Calculated properties

We ran HSE06 on NbC [F-43m] and found that its density of states within about 0.2 eV of the Fermi level is 0.335 states/eV per atom, its mean Fermi velocity is 7.359 10⁵ m/s, its shear modulus (Hill average) is 82.75 GPa, its Young's modulus (Hill average) is 221.2 GPa, its energy relative to the rocksalt structure is 616.1 meV/atom and its Poisson's ratio (Hill average) is 0.337. As measured, NbC (Fm-3m) has a shear modulus of 167 GPa (average shear modulus), a Young's modulus of 580 GPa and a Poisson's ratio of 0.229.

We ran PBEsol on Co₂PtCu₂ [R-3m] (at the lattice parameters of Co₂NiCu₂) and found that its density of states within about 0.2 eV of the Fermi level is 0.776 states/eV per atom, its spin polarisation near the Fermi level is -59.05 % and its largest spin moment on one atom is 1.576 μB.